DFT results

Q: What does LDA on r2SCAN+rVV10 geometries give for a substrate-free ultrathin film of anatase-type TiO<sub>2</sub> (parent space group I41/amd, (101) orientation, 6 cation layers) (2×1 cell, bare, 1 Hf_Ti per 39 Å² cell, dopants in the second cation layer) (remark: not checked against measurements)?
A: The solution energy (taking up monoclinic HfO2 and giving off rutile TiO2) is 0.473 eV per Hf and the change in vacuum-level offset upon doping (face nearer the dopants minus far face) is 0.10 eV.